Computed values

crystal  space group  system  functional  remark  result
monoclinic CaC2 (calcium carbide)  P2/m, #10  -  r2SCAN  -  ion-clamped dielectric constant (r²SCAN) 6.41
orthorhombic Cr2GeO5  Pmmn, #59  -  r2SCAN+U  the magnetic order is undecided  net magnetization 0.00 Bohr magnetons per atom
Fe3Co4Al  P4/mmm  -  r2SCAN  -  net magnetization 1.87 Bohr magnetons per atom
monoclinic NbSe3 (niobium selenide)  P21/m, #11  (10-1) surface plane  r2SCAN+rVV10  -  E_vac − E_F 4.75 eV